First-principles data

Task: estimate the r2SCAN meta-GGA result for Ni3IrPt2 (P3m1).
Answer: maximum on-site magnetic moment 1.04 μB, magnetisation μ0M 0.00 T, abs((N_↑ − N_↓)/(N_↑ + N_↓)) at EF 0.00 % and energy change from FM to the most stable non-FM ordering -8 meV per magnetic atom